Compound, Symmetry, System, Theory, Remark, "295 K ordinary Hall coeff. (low field, B along a, − for electrons, + for holes) [×10⁻¹⁰ m³/C]", "RH (ordinary, B → 0, B ∥ c, T = 295 K, negative if electron-like) [×10⁻¹⁰ m³/C]", "295 K ordinary Hall coeff. (low field, avg. over directions, − for electrons, + for holes) [×10⁻¹⁰ m³/C]"
tetragonal ZrTiAs (zirconium titanium arsenide), I4/mmm, structure optimized with r2SCAN, PBEsol + Boltzmann transport with a constant relaxation time, the same calculation in r2SCAN missed its lab check on Hall coefficients for a constant mean free path; so anisotropic that a polycrystal's value can lie far from the mean, 13.9, 0.386, 9.38